Computed values

HISS run on As dangling bond (backed by three Ga) near the interface of HfO₂ on GaAs(110), in GaAs, 1.1 Å from interface 2 (lower (110) face of GaAs, against HfO₂) (remark: one site in one model; one charge is only metastable; the same calculation in HSE06 failed its lab check on Si and SiC) finished: +1/0 CTL relative to the GaAs VBM = -0.61 eV
r2SCAN run on Ga dangling bond (two As and one O neighbours) near the interface of Al₂O₃ on Ga-terminated GaAs(001), 0.7 Å inside GaAs from interface 1, the cation-terminated top GaAs (001) surface capped by Al₂O₃ (remark: one site in one model; the same calculation in HSE06 failed its lab check on Si and SiC) finished: +1/-1 CTL relative to the GaAs VBM = 0.85 eV
r2SCAN run on interstitial hydrogen close to the interface between pseudomorphic Al₀.₂₅Ga₀.₇₅As and GaAs(001), 5.6 Å into the Al0.25Ga0.75As from interface 1, bonded to 1 As + 1 Ga at charge +1, bonded to 1 Al at charge -1 (remark: one site in one model; one charge is only metastable; the same calculation in HSE06 missed its lab check) finished: +1/0 CTL relative to the GaAs VBM = 0.90 eV